First-principles data

compound & system & method & remark & E_sol (ref. bulk Al) [eV] & dissolution energy with respect to a free Al atom [eV] \\
\hline
interstitial Al in amorphous HfSiO4 & charge +1, Fermi level at mid-gap, mean over cells' lowest sites & r²SCAN+rVV10 on r²SCAN geometries & not checked against measurements; a learned potential made the glass & -0.83 & -4.57 \\